Calculated properties

Q: What does HSE06, as a correction to r²SCAN+rVV10 give for MgGeTeO6(0001) surface in P-31c, no. 163?
A: The ionisation energy by HSE06 is 8.05 eV and the electron affinity by HSE06 at the most stable face is 3.29 eV.

Q: What does HSE06, as a correction to r²SCAN+rVV10 give for the (001) surface of Mg4CdTe5 in P21 (against: water) (remark: about 0.4 eV more on a face of like energy)?
A: The ionisation energy by HSE06 is 6.21 eV and the electron affinity by HSE06 is 3.22 eV.

Task: estimate the HSE06, as a correction to r²SCAN+rVV10 result for Ag2Nb3O7F3(100) surface in P2_1, no. 4.
Answer: ionisation energy by HSE06 9.20 eV

Q: What does HSE06, as a correction to r²SCAN+rVV10 give for the (001) surface plane of tolbachite (CuCl2) in C2/m, no. 12?
A: The ionisation energy by HSE06 is 8.21 eV and the electron affinity by HSE06 at the most stable face is 5.35 eV.